Calculated properties

compound & case & functional & remark & Ru 3d5/2 BE shift from the substrate signal [eV] \\
\hline
bare (110) face of RuAl & surface Ru atom (bonded to 6 Al and 4 Ru, and to Zn of the adsorbate; level with the adsorbate-free surface's top heavy atom; one of 2 alike) beside reacted ZnEt2 (split into C2H5Zn (on Ru) and C2H5 (on Ru)), coverage 1.00 per nm² & RPBE ΔSCF on r2SCAN+rVV10 geometries & its lab check passed, but had no case like this; other products may be lower & -0.14 \\